First-principles data

According to r2SCAN on r2SCAN+rVV10 geometries, reacted Hf(NMe2)4 (turned into C8H25HfN4 (with H from the slab, on O and Ti)) on hydroxylated anatase TiO2(001), with 4.7 terminal OH per nm² (coverage 0.78 per nm²) (remark: the real surface's full reconstruction is left out; other products may be lower) has a ΔE_vac relative to the adsorbate-free surface of -1.04 eV.
According to r2SCAN meta-GGA, cleavage through a sheet of Zr on Al sites in the (111) plane of Al (space group Fm-3m) (3.63 Zr per nm² or 1 per 4 primitive cells of the plane, neutral cell, cut between atomic planes 2.30 Å apart) (remark: not checked against measurements) has a relaxed cleavage energy (sum over both faces) of 2.00 J/m².
According to DFT (PBEsol), the Ti_Cu substitutional defect at the (101) symmetric [010]-tilt grain boundary in θ-CuAl2 (one solute atom per 0.92 nm²) (remark: not checked against measurements; a lower structure of the clean boundary exists) has a ΔW_sep per solute atom (Rice-Wang), solute at the most stable site of either fracture surface, negative for embrittlement of -0.31 eV.
At the HSE06 on r2SCAN geometries level, an In atom (neighbours O at 2.07, 2.12, 2.17, 2.27 and 2.30 Å; nearest metal Ga at 3.10 Å; 4.79 Å from the defect) at an O vacancy (charge +1; the missing O was bonded to 2 In and 1 Ga; nearest metals Ga at 1.8 Å, In at 2.5 Å, In at 2.6 Å, Ga at 2.9 Å and In at 3.6 Å) in a-InGaO (In:Ga = 3:1) (remark: not checked against measurements; a learned potential made the glass; it may ionize in a larger cell; this method's Ga and In couplings were 30 to 70% too small in two measured radicals; the isotropic part lacks core polarization; this form is never the stable one in HSE06) shows a ¹¹⁵In isotropic hyperfine coupling constant of 45.7 MHz, a ¹¹⁵In hyperfine interaction along the principal axis of weakest coupling of 44.0 MHz, a ¹¹⁵In A-tensor principal value (middle by absolute value) of 44.6 MHz and a ¹¹⁵In A-tensor principal value (largest by absolute value) of 48.5 MHz.
According to HSE06//r2SCAN+rVV10, the removal of one surface atom as SiCl3(g) on initially bare Si0.5Ge0.5(100), with buckled dimers (p(2×2)), after adsorbing 6.5 HCl per nm² (1.23 nm² cell) (remark: not checked against measurements; a rebuilt layer, which a real surface needn't reach; an upper bound; one random arrangement of the alloy) has a removal energy at the easiest site found, with any ligands taken from the surface of 2.45 eV.
At the ωB97M-V//ωB97X-D3(BJ) level, gaseous IrCp2⁺ (cation of: bis(cyclopentadienyl)iridium) shows a ground-state multiplicity of 1.
According to r2SCAN+rVV10//rev-vdW-DF2, Co(cyclo[CCHCHCHCH]) adsorbed on Si-terminated CoSi2(111) (remark: the same calculation in rev-vdW-DF2 missed its lab check) has a ΔEf (vs. Co(s), CH4(g), H2(g)) of 5.61 eV.
At the r2SCAN+rVV10 with HSE06 band edges level, Cr_In in ordered In0.75Al0.25As (space group P-43m) (an ordered alloy) (remark: spin-orbit coupling matters here, and is left out; less sure for a partly filled d or f shell; this method missed its lab check) shows a transition level ε(1+/0) measured from the VBM of 0.29 eV, a transition level ε(1+/0) measured down from the CBM of 0.75 eV, a transition level ε(0/1-) measured from the VBM of 0.78 eV and a transition level ε(0/1-) measured down from the CBM of 0.26 eV.
At the r2SCAN+rVV10 level, polar orthorhombic (Pca21) ZrO2 with Er on 6.25% of the cation sites and compensating vacancies on 1.56% of the O sites ((001) film at +2% biaxial strain, one quasi-random Zr30Er2O63 cell) (remark: not checked against measurements) shows a lattice parameter a of 5.385 angstrom, a unit-cell edge b of 5.177 angstrom and a unit-cell dimension along the c axis of 5.050 angstrom.
At the r2SCAN+rVV10 level, the reaction Al(CH3)2* + F* → Al vacancy + AlF(CH3)2(g) at a top Al atom (originally bonded to 5 F) on five-coordinate site of α-AlF3(01-12) (1.92 nm² cell) (remark: not checked against measurements) shows an E_des(etch product) of 3.33 eV.
According to r2SCAN-D4/SMD//B3LYP-D4 with no outer waters, the aqueous conversion of [Ta(O2)2(OH)3]²⁻ (distorted pentagonal bipyramidal, singlet, ligand bound by 4 O) to [Ta(HO2)(O2)(OH)4]²⁻ (pentagonal bipyramidal, singlet, ligand bound by 3 O, protonated at O) (balanced by liquid water; ligand, in any protonation state: peroxide) (remark: not checked against measurements) has a standard free energy change ΔG° at 25 °C of 18.9 kJ mol⁻¹.
According to transition-state theory on r2SCAN+rVV10, MoO2Cl2 adsorbed on a full inhibitor layer of acetylacetone (enol) (bound by Hacac → C5H7O2* + ½ H2; 2.7 per nm²) on clean tungsten (110) surface (1.48 nm² cell, gas at 10 Pa) (remark: not checked against measurements; it binds more strongly between the inhibitors; with estimated vibrations) has a log₁₀ of the equilibrium fractional surface coverage of the undissociated molecule at 400 °C, reactions excluded of -8.5.
At the transition-state theory on r2SCAN+rVV10 level, HfCl4 adsorbed on a full inhibitor layer of aniline (bound by aniline → C6H6N* + ½ H2; 3.9 per nm²), less one molecule per cell, on clean copper (100) surface (1.01 nm² cell) (remark: not checked against measurements; the inhibitors move aside, over an unknown barrier; with estimated vibrations) shows an Arrhenius activation energy of molecular desorption at 250 °C of 1.74 eV, a log10 of the pre-exponential for desorption of the adsorbed molecule without reaction, in s⁻¹, at 250 °C of 16.6, a base-10 logarithm of the rate constant for desorption of the intact molecule in s⁻¹ at 150 °C of -4.1, a base-10 logarithm of the rate constant for desorption of the intact molecule in s⁻¹ at 250 °C of -0.1 and a base-10 logarithm of the rate constant for desorption of the intact molecule in s⁻¹ at 350 °C of 2.6.
According to r2SCAN with spin–orbit coupling + Boltzmann transport with a constant mean free path, CaGaSn (space group P63/mmc) (r2SCAN structure) (remark: not checked against measurements) has a transverse orbital magnetoresistance ratio averaged over three axes for field times mean free path of 100 T nm of 2.8 %, a transverse orbital magnetoresistance ratio averaged over three axes for field times mean free path of 1000 T nm of 74 %, a longitudinal orbital MR ratio [ρ(B) − ρ(0)]/ρ(0) at Bℓ = 100 T nm, three-axis mean of 0.24 % and a longitudinal orbital MR ratio [ρ(B) − ρ(0)]/ρ(0) at Bℓ = 1000 T nm, three-axis mean of 3.2 %.
At the HSE06 on r2SCAN geometries level, S on N's site at the coherent twin boundary on (111) in BN (space group F-43m) (a rotation twin, charge +1) (remark: not checked against measurements) shows a dopant segregation energy at the site closest to the fault plane, taken from the side of the polar fault with the lower dopant energy, negative values meaning segregation is favored of -0.096 eV.
According to PBEsol ΔSCF on HSE06 geometries, a Ge atom (bonded to 4 O at 1.72 to 1.75 Å; 5.0 Å into the amorphous GeO2 from the interface) in a stack of crystalline Ge(001) with a nitrided GeO2 overlayer (remark: atoms' shifts narrowly missed their lab check; one small model of the interface; includes this model's interface dipole) has a ΔEB(Ge 2p) referenced to the average line position inside the germanium of 1.92 eV, a Ge 2p binding-energy shift in the initial-state approximation, referenced to the mean line inside the germanium of 0.03 eV and a final-state (relaxation) component of the Ge 2p chemical shift referenced to the mean peak position inside the germanium of 1.89 eV.
According to one-shot HSE06 on r2SCAN+rVV10 orbitals and geometries, a free-standing (0001) film of 8 cation layers cut from α (corundum, R-3c) Al2O3 (indexed on a 4.8 × 4.8 × 13.0 Å cell, at -2% biaxial strain, bare) (remark: not checked against measurements; the k-mesh can miss a band edge) has a mean ionization potential (IP) of the top and bottom surfaces of 7.02 eV, a mean electron affinity of the two faces of 1.14 eV and a computed band-gap energy (counting any surface states) of 5.88 eV.
At the HSE06 + Boltzmann transport with a constant mean free path level, YPt2Sn (space group P6_3/mmc) (r2SCAN structure) (remark: the same calculation in r2SCAN missed its lab check; so anisotropic that a polycrystal's value can lie far from the mean) shows a Hall carrier concentration nH at 295 K (from the magnitude of the mean RH) of 1.88 ×10²² cm⁻³ and a Hall mobility per nanometre of carrier mean free path (T = 295 K) of 2.23 cm² V⁻¹ s⁻¹.
At the r2SCAN on r2SCAN+rVV10 geometries level, Sc in place of Al paired with O in place of N at the 180° domain wall on (21-30) in wurtzite AlN (an IDB* with a kink every 2½ cells, whose step moves those kinks, charge +1, defect at (0.333, 0.667, 0) and (0.667, 0.333, 0) of the non-polar parent's cell, one defect per 82 Å² of wall) (remark: not checked against measurements; uncorrected for its images' field, which can attract the wall) shows a defect–wall interaction energy, with attraction counted as positive of 0.214 eV and a magnitude of the defect energy difference between the two domains of 0.000 eV.
At the r2SCAN-D4//ωB97X-D3(BJ) level, the gas-phase ion-pair formation e⁻ + InMe(OH2) → In(OH2)⁺ + CH3⁻ + e⁻ (remark: not checked against measurements) shows a thermodynamic energy threshold E_thr at 0 K of 7.40 eV.
At the harmonic transition-state theory on rev-vdW-DF2 level, N(CH3)2 ligand loss, Al(N(CH3)2)Cl2* → AlCl2* + N(CH3)2*, on the Al/Sc-terminated (111) face of Al3Sc (remark: this method missed its lab check on barriers) shows a log₁₀ of the forward rate constant kf (s⁻¹) at 200 °C of 5.3, a log₁₀ of the forward rate constant kf (s⁻¹) at 300 °C of 6.8, a log₁₀ of the forward rate constant kf (s⁻¹) at 400 °C of 7.8, a log10(k_rev/s⁻¹) at 300 °C, per site at unit coverages of 8.8 and a log10 of the reaction probability per incident gas molecule at 300 °C of 0.0.
At the TASK on r2SCAN geometries level, SiGe (F-43m) with In on 1.56% of the Si sites (3.7×10²⁰ cm⁻³) (ordered alloy, periodic array of neutral dopants, at the undoped r2SCAN lattice, no spin-orbit coupling) (remark: the same calculation in HSE06 missed its lab check) shows a m*_opt (holes) of 0.293 m₀ and an unscreened plasma frequency of 1.31 eV.
At the r2SCAN+rVV10 level, one CO molecule in organosilicate glass (SiCOH) with one methyl group to each Si (modelled as Si22C22O33H66) (at one cell's bottleneck, centred 1.75 Å from the nearest atom of the undisturbed glass, closest contact C to H 2.43 Å, at the transition state) (remark: the glass is a bond-switching model; what the saddle joins is unconfirmed; the top is approximate, as no saddle converged) shows a net AIM charge on the molecule of -0.02 e, a length of the intramolecular bond (r_intra) of 1.136 angstrom, a greatest distance moved by any atom of the glass of 1.00 angstrom and a glass deformation energy E_def of 0.11 eV.
According to r2SCAN+rVV10, an F atom (bonded to Ta, and to Al of the surface; one of 2 alike) of intact adsorbed TaF5 on clean NiAl(110) slab (coverage 1.08 per nm²) has a fluorine–tantalum bond length of 2.15 angstrom, a F–Al bond length to the surface of 1.80 angstrom and a height relative to the topmost heavy atom of the surface before adsorption of 2.0 angstrom.
According to RPBE//rev-vdW-DF2, adsorbed CHC on the Al-terminated γ-TiAl(110) surface (remark: the same calculation in rev-vdW-DF2 missed its lab check) has a formation energy w.r.t. CH4(g) + H2(g) of 2.82 eV.
According to detailed balance with unit sticking on rev-vdW-DF2, CH3NCH2(ads) on NiSi2(111) with Si termination (remark: this method missed its lab check on binding energies) has a log10(k_des/s⁻¹) at 200 °C of 3.8, a log10(k_des/s⁻¹) at 300 °C of 6.1 and a log10(k_des/s⁻¹) at 400 °C of 7.8.
At the LC-ωPBE-D3(BJ)/SMD//B3LYP-D4 with no outer waters level, the aqueous conversion of [CrF4(OH)(H2O)]²⁻ (octahedral, quartet) to [CrF4(OH)]²⁻ (square pyramidal, quartet) (balanced by liquid water) (remark: not checked against measurements) shows a standard free energy change ΔG° at 25 °C of 17.7 kJ mol⁻¹.
At the r2SCAN+rVV10 level, the reaction Al-O + H2O → Al-OH + H-O of one molecule with one Al-O bond in amorphous Al3O3N network (at one 1.85 Å bond picked for a low transition state, with the attacked Al bonded to 4 O and 1 N, and the leaving O to 3 Al at angles of 132° and 139° to the bond, before the molecule comes) (remark: a learned potential made the glass) shows a net charge on the attacked Al by Bader partitioning of 2.48 e and a Bader charge of the leaving oxygen of -1.66 e.
According to r2SCAN meta-GGA, the asymmetric 35.4° grain boundary (1 -4 1)/(-11 -4 5) (Σ27) in CsCl-type RhAl (remark: not checked against measurements) has a grain boundary energy of 1.76 J/m².
At the HSE06 on r2SCAN geometries level, an O atom (bonded to 2 In and 2 Zn; 3.54 Å from the defect) at interstitial H (charge -1; as H on metal; nearest metals Zn at 1.7 Å, In at 1.9 Å, Zn at 2.6 Å, Zn at 2.8 Å and Zn at 3.2 Å) in a-InZnO (In:Zn = 1:3) (remark: such values missed their lab check; a learned potential made the glass; usually not the lowest form at this charge) shows an oxygen-17 quadrupolar coupling C_Q of -1.99 MHz.
According to ωB97M-V//ωB97X-D3(BJ), the dissociation of gas-phase MoSF3⁺ into MoSF2⁺ and F (remark: not checked against measurements) has a dissociation energy at 0 K of 4.93 eV.
According to rev-vdW-DF2, H2O* dissociation to OH* + H* at the (111) surface of molybdenum has an O-H separation at the saddle point for the dissociating bond of 1.32 angstrom, a magnitude of the imaginary frequency at the transition state in the rigid-slab approximation of 1384 cm-1, a net Bader charge of the adsorbate at the transition state of -0.47 e and a zero-point energy contribution to the forward activation barrier of -0.18 eV.